Task: estimate the PET-OMAD-S (machine-learned potential) result for Va_Au⁰ (site 2 of 3) in CuAg6Au5 (Immm) (36-atom cell, from the pure elements).
Answer: formation energy 1.04 eV

Q: What does r2SCAN meta-GGA give for Si_Al⁰ in AlYSi (P31m) (54-atom cell, from the pure elements)?
A: The formation energy is 0.66 eV.

Task: estimate the MS-B86bl result for the (010) surface plane of ordered Mg0.5Cd0.5Te (C2/m) (8.4 Å film).
Answer: electron affinity 4.36 eV

Q: What does DFT-LDA give for VAgLi2S3Se (Cm)?
A: The energy of mixing from Ag3VS3Se and Li3VS3Se in the R3m structure is -13.07 meV/atom.